transition-state theory on HSE06-D3(BJ)//r²SCAN+rVV10 gives the reaction Ru(acac)2* + H2 → RuH(acac)* + Hacac on amorphous MoO3 with 4.1 OH per nm² (a model of molybdenum's native oxide), carrying the product of O-H* + Ru(acac)3 → O-Ru(acac)2* + Hacac (1.46 nm² cell, gas at 10 Pa) (remark: not checked against measurements; one patch of a glass that a learned potential made; the precursor's own reaction is doubtful) an Arrhenius activation energy for reaction from the adsorbed state (250 °C) of 1.50 eV, a log10[k(250 °C)/s⁻¹] for the adsorbed precursor state reacting of -4.4, a log10(k_rev/s⁻¹) at 250 °C of -0.2, an Arrhenius activation energy for product desorption into the gas phase at 250 °C of 1.77 eV, a log10(k_des/s⁻¹) of the gaseous product at 250 °C of 1.6 and a log10 of the reaction probability at 250 °C of -16.7.
RPBE//r²SCAN+rVV10 gives the reaction MoOCl4 → MoCl4* + O* on Ru(0001) with 1 ML of H in fcc hollow sites (1.01 nm² cell) (remark: r2SCAN+rVV10 missed its lab check on barriers) a saddle-point energy relative to the isolated reactants of 2.56 eV.
transition-state theory on optB88-vdW//r²SCAN+rVV10 gives butanal adsorbed on bare cubic-phase TaN(100) with a distortion (1.54 nm² cell, gas at 10 Pa) (remark: not checked against measurements; a bond of the adsorbed molecule is much longer than in the gas; its electronic state is in doubt; the ideal slab's distortion is peculiar to this cell) a log10 θ_mol,eq (fractional, non-reactive) at 250 °C of 0.0.
transition-state theory on optB88-vdW//r²SCAN+rVV10 predicts that the reaction [C6H5N]H* + Hf(NEtMe)4 → [C6H5N]Hf(NEtMe)3* + HNEtMe (Hf(NEtMe)4 = tetrakis(ethylmethylamido)hafnium) at a full inhibitor layer of aniline (bound by aniline + OH* → C6H6N* + H2O; 4.2 per nm²), less one molecule per cell, on amorphous HfO2 with 6.7 OH per nm² (1.19 nm² cell, gas at 10 Pa) (remark: not checked against measurements; one patch of a glass that a learned potential made; with estimated vibrations) has a log10 of the reaction probability at 250 °C of -5.3.
r²SCAN+rVV10 gives the reaction [C8H17O3P]H* + Hf(NMe2)4 → [C8H17O3P]Hf(NMe2)3* + HNMe2 (Hf(NMe2)4 = tetrakis(dimethylamido)hafnium) at a full inhibitor layer of octylphosphonic acid (bound by OctPO3H2 + OH* → PC8H18O3* + H2O; 4.1 per nm²), less one molecule per cell, on amorphous SiO2 with 4.1 OH per 100 Å² of surface (1.45 nm² cell) (remark: an unconfirmed saddle; one patch of a glass that a learned potential made; the reference layer relaxed to a lower form; the slab has a lower form) a TS bond length of the reacting H–N pair of 2.32 Å, a TS bond length of the reacting Hf–O pair of 4.19 Å, a TS bond length of the reacting O–H pair of 0.97 Å and a TS bond length of the reacting Hf–N pair of 2.07 Å.
rev-vdW-DF2//r²SCAN+rVV10 predicts that the reaction SiH(NMe2)3 → SiH(NMe2)2* + NMe2* (SiH(NMe2)3 = tris(dimethylamino)silane) at a full inhibitor layer of butanethiol (bound by BuSH → C4H9S* + ½ H2; 6.1 per nm²) on clean tungsten (110) surface (1.48 nm² cell) (remark: not checked against measurements; from a constrained structure, not a true saddle) has a saddle-point energy relative to the isolated reactants of 9.25 eV, an activation energy Ea referenced to the adsorbed state of 9.65 eV and an inhibitor-induced shift in transition-state energy (inhibited minus uninhibited surface, each at its best site) of 10.98 eV.
optB88-vdW//r²SCAN+rVV10 predicts that the reaction Ru(tmm)(CO)3 → Ru(tmm)(CO)2* + CO* (Ru(tmm)(CO)3 = tricarbonyl(trimethylenemethane)ruthenium) at a full inhibitor layer of acetic acid (bound by AcOH → C2H3O2* + ½ H2; 7.2 per nm²), less one molecule per cell, on bare Pt(111) (1.67 nm² cell) (remark: not checked against measurements; a higher saddle may lie on the way; a surface atom is drawn up, over an unknown barrier; from a constrained structure, not a true saddle; includes a rearrangement of the surface; the inhibitors move aside, over an unknown barrier; the top is only an upper limit; the top may be a constrained point on the way into the layer) has a saddle-point energy relative to the isolated reactants of 1.95 eV and an inhibitor-induced shift in transition-state energy (inhibited minus uninhibited surface, each at its best site) of 4.98 eV.
transition-state theory on rev-vdW-DF2//r²SCAN+rVV10 gives the reaction Si-H* + Hf(OtBu)4 → Si-OtBu* + HfH(OtBu)3 (Hf(OtBu)4 = tetrakis(tert-butoxo)hafnium) on 4H-SiC(0001) slab with every top-layer silicon atom terminated by one hydrogen atom (1.56 nm² cell, gas at 10 Pa) (remark: this method missed its lab check on sticking probabilities; a lower path may exist; on the hexagonally stacked one of this polytype's two terraces; with estimated vibrations) a log10[k(250 °C)/s⁻¹] for the adsorbed precursor state reacting of -20.2.
transition-state theory on optB88-vdW//r²SCAN+rVV10 predicts that tricarbonyl(trimethylenemethane)ruthenium adsorbed on a full inhibitor layer of acetic acid (bound by AcOH → C2H3O* + O* + ½ H2; 3.9 per nm²), less one molecule per cell, on clean molybdenum (110) surface (1.54 nm² cell, gas at 10 Pa) (remark: not checked against measurements; it binds more strongly between the inhibitors; rates may be too high at low temperature; with estimated vibrations) has a log10 θ_mol,eq (fractional, non-reactive) at 250 °C of -9.2.
HSE06-D3(BJ)//r²SCAN+rVV10 gives the reaction Mo(CO)6 → Mo(CO)5* + CO at a full inhibitor layer of octylphosphonic acid (bound by OctPO3H2 + NH2* → PC8H18O3* + NH3; 4.3 per nm²), less one molecule per cell, on amorphous Si3N4 with 4.3 NH2 and 4.3 NH per 100 Å² of surface (1.16 nm² cell) (remark: not checked against measurements; a structure isn't fully relaxed; from a constrained structure, not a true saddle; its edge-sharing tetrahedra may be unusually reactive; one patch of a glass that a learned potential made; the reference layer relaxed to a lower form; the slab has a lower form) a saddle-point energy relative to the isolated reactants of 5.67 eV, an activation energy Ea referenced to the adsorbed state of 6.20 eV and an inhibitor-induced shift in transition-state energy (inhibited minus uninhibited surface, each at its best site) of 5.18 eV.
optB88-vdW//r²SCAN+rVV10 gives the reaction Mo(MeCp)(CO)2(NO) → O* + C8H7MoNO2* (Mo(MeCp)(CO)2(NO) = dicarbonyl(methylcyclopentadienyl)(nitrosyl)molybdenum) at a full inhibitor layer of aniline (bound by aniline → C6H6N* + ½ H2; 4.5 per nm²) on TiN(100) (clean surface) (1.78 nm² cell) (remark: not checked against measurements; from a constrained structure, not a true saddle) a saddle-point energy relative to the isolated reactants of 3.01 eV and an inhibitor-induced shift in transition-state energy (inhibited minus uninhibited surface, each at its best site) of 5.13 eV.
transition-state theory on rev-vdW-DF2//r²SCAN+rVV10 gives the reaction MoO2Cl2 → MoO2Cl* + Cl* on bare Rh(111) (0.99 nm² cell, gas at 10 Pa) (remark: this method missed its lab check on sticking probabilities; an upper limit; its electronic state is in doubt; no saddle was found; r2SCAN+rVV10's magnetism here may be an artefact) a log10 of the reaction probability at 250 °C of 0.0.
r²SCAN+rVV10 gives the reaction [C6H6N]* + Ru(EtCp)2 → EtCp* + [C6H6N]Ru(EtCp) (Ru(EtCp)2 = bis(ethylcyclopentadienyl)ruthenium) at a full inhibitor layer of aniline (bound by aniline → C6H6N* + ½ H2; 4.3 per nm²), less one molecule per cell, on NiAl(110) (clean surface) (0.92 nm² cell) (remark: not checked against measurements; a higher saddle may lie on the way; a lower path may exist; crowded by its periodic images; from a constrained structure, not a true saddle) an activation energy Ea referenced to the adsorbed state of 4.19 eV.
ωB97M-V//r²SCAN+rVV10 predicts that the reaction Ru(acac)2(CO)2 → Ru(acac)(CO)2* + acac* (Ru(acac)2(CO)2 = bis(acetylacetonato)dicarbonylruthenium) on amorphous TiO2 with 4.1 OH per nm² (1.46 nm² cell) (remark: not checked against measurements; one patch of a glass that a learned potential made) has a reaction energy to the adsorbed products relative to the separated reactants (annealed surface) of -1.18 eV.
transition-state theory on rev-vdW-DF2//r²SCAN+rVV10 predicts that tris(dimethylamino)silane adsorbed on a full inhibitor layer of butanethiol (bound by BuSH → C4H9S* + ½ H2; 6.1 per nm²), less one molecule per cell, on bare Cu(111) (1.48 nm² cell, gas at 10 Pa) (remark: not checked against measurements; with estimated vibrations) has a log10 θ_mol,eq (fractional, non-reactive) at 250 °C of -11.0.
HSE06-D3(BJ)//r²SCAN+rVV10 gives the reaction O-H* + RuO4 → O-RuO3(OH)* on Si-OH/Ge-H-terminated Si0.5Ge0.5(100), every dimer having OH on its Si and H on its Ge, on alternate sides of the row (1.22 nm² cell) (remark: r2SCAN+rVV10 missed its lab check on barriers; a lower path may exist; one random arrangement of the alloy) a saddle-point energy relative to the isolated reactants of -0.35 eV.
transition-state theory on r²SCAN+rVV10 gives bis(cyclopentadienyl)dimethylhafnium adsorbed on native oxide of Co metal (wurtzite CoO(0001) model, 5.7 bridging OH groups per nm²) (1.40 nm² cell, gas at 10 Pa) (remark: not checked against measurements) a log10 θ_mol,eq (fractional, non-reactive) at 250 °C of -6.3.
rev-vdW-DF2//r²SCAN+rVV10 gives the reaction MoCl5 → MoCl5* (in which the surface's Si-Si bond parts) on dimerized Si(100)-(2×1) slab bearing one NH2 per dimer along one side of the row and one H per dimer along the other (1.18 nm² cell) (remark: not checked against measurements; other bonds change too) a ΔEr for forming the adsorbed products from the non-interacting reactants of -1.00 eV.
transition-state theory on HSE06-D3(BJ)//r²SCAN+rVV10 predicts that the reaction O-H* + MoCl5 → O-MoCl4* + HCl at a full inhibitor layer of benzoic acid (bound by PhCOOH + OH* → C7H5O2* + H2O; 4.5 per nm²), less one molecule per cell, on amorphous Al2O3 with 7.2 OH per 100 Å² of surface (1.11 nm² cell, gas at 10 Pa) (remark: not checked against measurements; an unconfirmed saddle; one patch of a glass that a learned potential made; other bonds change too; the slab has a lower form; with estimated vibrations) has an Arrhenius activation energy for reaction from the adsorbed state (400 °C) of 0.67 eV, a log10[k(400 °C)/s⁻¹] for the adsorbed precursor state reacting of 6.3, a log10(k_rev/s⁻¹) at 400 °C of 5.6 and a log10 of the reaction probability at 400 °C of -4.7.
transition-state theory on r²SCAN+rVV10 predicts that HfCl4 adsorbed on a full inhibitor layer of acetic acid (bound by AcOH + OH* → C2H3O2* + H2O; 4.5 per nm²), less one molecule per cell, on hydroxylated monoclinic ZrO2(-111) facet bearing 4.5 bridging OH groups per square nanometer (1.33 nm² cell, gas at 10 Pa) (remark: not checked against measurements; with estimated vibrations) has a log10 θ_mol,eq (fractional, non-reactive) at 250 °C of 0.0.